DFT results

Formula  Space group  Functional  Formation energy [eV per atom]
Au₄CuGa₂Sr  R-3m, rhombohedral  r²SCAN  -0.36
CuIO₆Tl  P312, trigonal  r²SCAN  -0.51
LaAuZn2Ge  I4mm  r²SCAN  -0.65
C₁₄H₁₂N₂O₄  P-1, triclinic  r2SCAN+rVV10  -0.29
CaPt4P6  C2/c  r²SCAN  -0.94
Ga₂RhSr₂  C2/m, monoclinic  r²SCAN  -0.56
CuHfMoTi  P4mm, tetragonal  r²SCAN  -0.12
Au₂Mg₂Sn  P4/mbm, tetragonal  r²SCAN  -0.44
Cu₄Sr₃Zn₄  Immm, orthorhombic  r²SCAN  -0.14
AgCl₅LiY  C2/c, monoclinic  r2SCAN+rVV10  -2.01
Ge₂Ta₂Y  I4/mmm, tetragonal  r²SCAN  -0.60
Cr₂NRu  R3m, rhombohedral  r²SCAN  -0.29